MnAl2Si (P42/mnm), (111) surface, no spin
functional: r2SCAN
remark: may be polar
specific surface energy: 1.8 J m-2